Simulation summary

According to hybrid DFT (HSE06), the Sr-Ta pair (SrHf–TaHf) in ordered Hf$_{0.5}$Zr$_{0.5}$O$_{2}$ [#7] (an ordered alloy, in its lowest form at each charge) (remark: the spin is unsure; the pair may not be bound; its two charges lie on unlike sites or axes; not checked against measurements) has a (-2/-3) triple acceptor level above the valence band of 5.31 eV, a pressure derivative of the (-2/-3) level position above the valence-band maximum of 15 meV/GPa and a pressure derivative of the (-2/-3) level depth below the conduction-band minimum of -4 meV/GPa.